[DFT-r2SCAN] Si dangling bond backed by N_2O, with added S, in the interface region of Si4O5N2 on a Si(001) substrate, 1.9 Å into the amorphous Si4O5N2 from interface 1 (remark: one site in one model; the site was built around H, so may be tight; a lower structure may be missing; not checked against measurements): passivation reaction energy (negative if exothermic) exchanging atoms with orthorhombic S8 (Fermi level at mid-gap of Si) = -0.55 eV, passivation reaction energy (negative if exothermic) from H2S, releasing H2 (Fermi level at mid-gap of Si) = -0.27 eV
[HISS] an O vacancy with added S near the interface of amorphous SiO2 on amorphous InGaZnO4, 0.7 Å into the amorphous InGaZnO4 from interface 2 (remark: one site in one model; a lower structure may be missing; not checked against measurements): passivation reaction energy (negative if exothermic) exchanging atoms with orthorhombic S8 (Fermi level at mid-gap of amorphous InGaZnO4) = 0.78 eV, passivation reaction energy (negative if exothermic) from H2S, releasing H2 (Fermi level at mid-gap of amorphous InGaZnO4) = 1.27 eV
[HISS] an O vacancy with added S near the interface of amorphous Al2O3 on β-Ga2O3(-201), 1.1 Å into the β-Ga2O3 from interface 1 (remark: one site in one model; not checked against measurements): passivation reaction energy (negative if exothermic) exchanging atoms with orthorhombic S8 (Fermi level at mid-gap of β-Ga2O3) = 0.75 eV, passivation reaction energy (negative if exothermic) from H2S, releasing H2 (Fermi level at mid-gap of β-Ga2O3) = 1.25 eV
[HISS] a Si dangling bond (backed by three O) with added S near the interface of SiO2 on the polar faces of 4H-SiC, 4.6 Å into the amorphous SiO2 from interface 1, the Si face, (0001), of 4H-SiC against SiO2 (remark: one site in one model; the site was built around H, so may be tight; a lower structure may be missing; not checked against measurements): passivation reaction energy (negative if exothermic) exchanging atoms with orthorhombic S8 (Fermi level at mid-gap of 4H-SiC) = -0.37 eV, passivation reaction energy (negative if exothermic) from H2S, releasing H2 (Fermi level at mid-gap of 4H-SiC) = 0.12 eV